DFT results

* WMoS4 (space group R3m), -2.4% biaxial strain in the (0001) plane: LDA direction-averaged hole mass m$_{h}$ (harmonic mean) 0.768 mₑ
* In$_{4}$Se$_{3}$S (space group P3m1), +2.4% biaxial strain parallel to (0001): PBE0@PBE (remark: doubtful: the gap is so narrow that the bands may be crossed or inverted) calculated band-gap energy 0.1 eV
* wurtzite ZnS (space group P63mc): GGA-PBEsol unit-cell parameter a 3.785 Å, c lattice constant 6.212 Å, density 4.198 g/cm^3, average nearest-neighbor distance ⟨d$_{NN}$⟩ 2.321 Å; vs lab value: a = 3.82, c = 6.26 Å (hexagonal), density = 4.09 g/cm³ (wurtzite 2H, X-ray density)
* Hf3MoSi4 (space group Pm): GGA-PBE atomic volume 16 Å³ per atom
* Ti$_{2}$ZrSr$_{3}$O$_{9}$ (space group P4/mmm): GGA-PBE calculated band-gap energy 1.7 eV
* NaMoCs$_{2}$F$_{6}$ (space group Fm$\bar{3}$m): GGA-PBE net spin moment 0.3 μB per atom
* BaGd2S4 (space group Pnma): PBE+U net spin moment 2.0 μB per atom
* L12 In$_{3}$Sc, ε_[111] = -2.4%, uniaxial: PET-OMat-S (machine-learned potential) energy relative to the unstrained structure 2.402 meV atom⁻¹, longitudinal stress in uniaxial tension (+) or compression (−) -1.409 GPa
* CsCl-type RbBr (space group Pm$\bar{3}$m): PBE0 calculated smallest direct gap 6.169 eV; vs lab value: RbBr (Fm-3m): band gap = 7.7 eV (single crystal)
* InAu$_{5}$ (space group Pmm2): MS2 DOS within ~0.4 eV of E$_{F}$ 0.302 states/eV per atom
* Al$_{2}$GaIn$_{3}$N$_{6}$ (space group Cm), +2.4% biaxial strain parallel to (001): rev-vdW-DF2 conduction-band effective mass 0.12 mₑ
* Cu6TaVSe8 (space group P-4m2), +2% biaxial strain in the (001) plane: GGA-PBEsol direction-averaged hole mass m$_{h}$ (harmonic mean) 0.598 mₑ, energy relative to the unstrained structure 4.483 meV atom⁻¹, mean in-plane normal stress in the tension-positive convention 1.737 GPa